crystal	space group	functional	remark	formation energy [eV/atom]	lab value
CuNi2AuIn2	Cmmm	PET-OMat-S (machine-learned potential)	-	-0.03	-
KP3O8	C2/m	TPSS	-	-2.09	-
Zr-Au-In compound ZrAuIn	P-42m, no. 111	SCAN	doubtful: it includes the strain energy of another functional's geometry	-0.56	-
In₄NPAs₂	P3m1, no. 156	DFT (PBEsol)	-	0.00	-
strontium palladium iodide (Sr₂PdI)	P2₁/m, no. 11	DFT (PBEsol)	-	-1.03	-
CaAg2Ga3	P6/mmm	AM05	doubtful: it includes the strain energy of another functional's geometry	-0.29	-
C₁₄N₂H₆SeS	P1, no. 1	HSE06+D3(BJ)	-	0.09	-
CoPt5	Cmmm	DFT-LDA	doubtful: it includes the strain energy of another functional's geometry	-0.03	-
LaCdPTe	R-3m	DFT (r2SCAN)	-	-1.05	-
yttrium carbide (YC)	Cmcm, no. 63	RPA@r2SCAN	-	-0.04	-
Ag₂VPO₆	C2/m, no. 12	hybrid DFT (HSE06)	-	-1.77	-
dolomite-type MgCdC₂O₆	R-3, no. 148	DFT (PBEsol)	-	-1.79	-
barium indium antimonide (BaIn₄Sb₂)	C2/m, no. 12	MACE-MPA-0 (machine-learned potential)	doubtful: it relaxed to a cell whose proportions differ from the given one's by over 8%	-0.26	-
VCo5Cu2	I4/mmm	DFT (r2SCAN)	doubtful: it includes the strain energy of another functional's geometry	0.09	-
Cu3Li	Pm-3m	optB86b-vdW	-	-0.03	-
tantalum chromium sulfide (Ta₂CrS₆)	P-31m, no. 162	MS0	doubtful: it includes the strain energy of another functional's geometry	-0.94	-
W3VTe8	P-6m2	BEEF-vdW	doubtful: it includes the strain energy of another functional's geometry	-0.07	-
La5Ag4Si	P4/mmm	DFT (PBEsol)	-	-0.30	-
lead cadmium tin sulfide (Pb₂CdSnS₄)	Pmm2, no. 25	DFT (r2SCAN)	-	-0.59	-
Rh-Co compound RhCo₆	C2/m, no. 12	DFT (PBEsol)	-	0.05	-
niobium zirconium cobalt silicide (NbZrCoSi₂)	C2/m, no. 12	DFT (r2SCAN)	-	-0.79	-
titanium oxide (TiO)	F-43m, no. 216	DFT (r2SCAN)	-	-2.38	TiO (phase not stated): formation enthalpy -542.7 kJ/mol (298.15 K)
manganese iron silicide (MnFeSi₂)	Fm-3m, no. 225	hybrid DFT (HSE06)	doubtful: it includes the strain energy of another functional's geometry	0.27	-
yttrium titanium germanide (YTi₂Ge₄)	Immm, no. 71	DFT (PBEsol)	-	-0.57	-
barium zirconium lead oxide (BaZrPbO₅)	C2/c, no. 15	DFT (PBEsol)	-	-2.39	-
hafnium molybdenum nitride (Hf₃MoN₃)	R3m, no. 160	DFT (r2SCAN)	-	-1.15	-
scandium aluminum carbide (ScAl₃C₃)	P6₃/mmc, no. 194	DFT (PBEsol)	-	-0.38	-
molybdenum gold oxide (Mo₄Au₃O₁₂)	Im-3, no. 204	BEEF-vdW	doubtful: it includes the strain energy of another functional's geometry	-1.25	-
pyrochlore Bi2Sn2O7	Fd-3m	DFT (PBEsol)	-	-1.56	-
Li₂BeSiTe₄	Ama2, no. 40	DFT (r2SCAN)	doubtful: it relaxed to a cell whose proportions differ from the given one's by over 8%	-0.48	-
magnesium tin telluride (Mg₂SnTe₄)	I-42m, no. 121	SG4	-	-0.42	-
Nb-W-Co-Cu compound NbWCoCu	Pmm2, no. 25	DFT (r2SCAN)	-	0.20	-